First-principles data

crystal & space group & case & lab value & method & result \\
\hline
Cd$_{2}$Al$_{5}$ & I4/mmm, #139 & (100) surface plane, 5.9 Å thick & - & PBEsol & calculated electronic band gap 0.00 eV \\
InAl2P2As & P3m1 & (11-20) surface, 10.0 Å film & - & LDA & CBM depth below vacuum 4.56 eV \\
InAs & Pa-3 & (001) surface, 11.3 Å film & bulk InAs (phase not stated): band gap 0.36 eV (typical value) & PBE & calculated electronic band gap 0.34 eV \\
omega-phase titanium & - & substitutional tantalum (11-fold site), 1 out of 36 & - & r2SCAN & ΔE$_{sub}$ 0.32 eV \\